Simulation summary

With r²SCAN, we obtain for monoclinic Sc3Ga2Al3N8 (Pm) a lattice constant a of 5.790 Å, a lattice constant b of 3.277 Å, a lattice constant c of 10.15 Å, a density of 4.027 g/cm³, a mean distance to the nearest neighbour of 1.934 Å and a β of the conventional cell of 90.12 °.